1. β-trisilicon tetranitride [P63/m]: DFT (PBE) harmonic mean of the directional hole effective masses 1.036 m_0
2. rhombohedral ordered AlAs0.5Sb0.5 [R3m]: r2SCAN meta-GGA harmonic mean of the directional hole effective masses 0.227 m_0
3. cubic boron monoarsenide [F-43m], +1.12% shear strain between [110] and [001]: r2SCAN meta-GGA harmonic mean of the directional hole effective masses 0.220 m_0, E(ε) − E(0) 0.846 meV atom⁻¹, shear stress 1.763 GPa
4. rhombohedral LaSc3B4O12 [R32], on the lattice of LaFe3B4O12: DFT (PBEsol) harmonic mean of the directional hole effective masses 1.345 m_0
5. orthorhombic ordered Ge0.375Si0.625 [Amm2], +2% biaxial strain in the (100) plane: r2SCAN meta-GGA harmonic mean of the directional hole effective masses 0.162 m_0
6. ordered Hf0.5Zr0.5S2, atomically thin sheet, +3% biaxial strain in its plane: WC harmonic mean of the directional hole effective masses 0.264 m_0
7. InAuS3 [Cc], +1.5% biaxial strain in the (001) plane: DFT-LDA (remark: doubtful) harmonic mean of the directional hole effective masses 1.425 m_0
8. trigonal Li2BiAsSnS6 [P3]: DFT-LDA harmonic mean of the directional hole effective masses 1.089 m_0
9. InGaAlN3 [Imm2]: DFT (PBE) harmonic mean of the directional hole effective masses 0.567 m_0
10. AlTaO4 [Pbcn]: DFT (PBE) (remark: doubtful: the k-points may have missed a band edge, or a crossing of bands) harmonic mean of the directional hole effective masses 1.512 m_0
11. CdAlTlTe4 [I-4], on the lattice of CdAlInTe4: DFT (PBE) harmonic mean of the directional hole effective masses 0.191 m_0
12. trigonal HfSeS [P-3m1], +3% biaxial strain in the (0001) plane, other dimensions held: LDA (VWN) harmonic mean of the directional hole effective masses 0.261 m_0
13. orthorhombic SrCdS2O8 [Amm2]: PBEsol+D3(BJ) (remark: doubtful) harmonic mean of the directional hole effective masses 3.247 m_0
14. monoclinic ordered Ge0.25Si0.75O2 [C2/m], at 4 GPa: DFT (PBEsol) harmonic mean of the directional hole effective masses 1.216 m_0
15. tetragonal Sr2HfPbO6 [P4/m]: DFT (PBEsol) harmonic mean of the directional hole effective masses 1.149 m_0
16. trigonal ordered Sn0.5Si4.5C [P3], +1% biaxial strain in the (0001) plane: DFT (PBE) harmonic mean of the directional hole effective masses 0.329 m_0, E(ε) − E(0) 2.786 meV atom⁻¹, average in-plane normal stress (+ tensile, − compressive) 2.577 GPa
17. rhombohedral Zn2SnSiO6 [R3], +3% biaxial strain in the (0001) plane, other dimensions held: optB88-vdW harmonic mean of the directional hole effective masses 3.539 m_0
18. monoclinic CaBiO3 [P21/c]: DFT (PBEsol) (remark: doubtful) harmonic mean of the directional hole effective masses 1.201 m_0
19. monoclinic ordered AlSe0.625S0.375 [Pm]: PBE+D3(BJ) harmonic mean of the directional hole effective masses 0.487 m_0
20. monoclinic La2BiAlO6 [C2/m]: r2SCAN+rVV10 harmonic mean of the directional hole effective masses 1.963 m_0
21. trigonal Cd2MgS3 [P3m1], +3.6% biaxial strain in the (0001) plane, other dimensions held: WC harmonic mean of the directional hole effective masses 0.443 m_0
22. 21R-carborundum [R3m]: GFN1-xTB (tight binding) harmonic mean of the directional hole effective masses 0.922 m_0; vs expt.: SiC (α, P63mc): hole mass 1 m_e (weighted average)
23. orthorhombic InGaAlAs3 [Imm2]: DFT (PBE) (remark: doubtful: the gap is so narrow that the bands may be inverted) harmonic mean of the directional hole effective masses 0.060 m_0
24. YPb2NbO6 [P4/mmm]: mBJ (remark: doubtful) harmonic mean of the directional hole effective masses 0.788 m_0
25. orthorhombic Ti2SnSiO8 [Pmmm], at 16 GPa: DFT (PBEsol) harmonic mean of the directional hole effective masses 1.712 m_0
26. trigonal YLiOS [P3m1]: DFT-LDA harmonic mean of the directional hole effective masses 0.812 m_0
27. BaSrMoWO8 [I-4], on the lattice of BaCaMoWO8: DFT (PBE) (remark: doubtful) harmonic mean of the directional hole effective masses 2.583 m_0
28. rhombohedral NaNbN2 [R-3m]: SCAN harmonic mean of the directional hole effective masses 0.310 m_0
29. Rb2PtC2 [P-3m1], on the lattice of K2PtC2: optB88-vdW (remark: doubtful) harmonic mean of the directional hole effective masses 0.368 m_0
30. cubic TiSi3Ge4 [P-43m]: GFN1-xTB (tight binding) (remark: doubtful: the gap is so narrow that the bands may be inverted) harmonic mean of the directional hole effective masses 2.092 m_0
31. rhombohedral BiAlO3, -0.75% biaxial strain in the (0001) plane: r2SCAN+D4 harmonic mean of the directional hole effective masses 1.663 m_0, E(ε) − E(0) 1.904 meV atom⁻¹, average in-plane normal stress (+ tensile, − compressive) -3.366 GPa
32. YSc6GaN8 [C2/m]: DFT (PBE) harmonic mean of the directional hole effective masses 0.360 m_0